| crystal | case | functional | remark | out-of-plane IR intensity per cell [km/mol] |
|---|---|---|---|---|
| α-cristobalite SiO2(101) with a single-silanol density of 4.9 nm⁻² | band of the Si-O stretch of OH bonded to Si (mixed with the motion of the slab's own bonds; 2 modes per cell) at the reacting site after the step O-H* + BCl3 → O-BCl2* + HCl, slab model with a cell area of 1.6 nm² | r2SCAN+rVV10 | not checked against measurements; the product may have lower forms | 48 |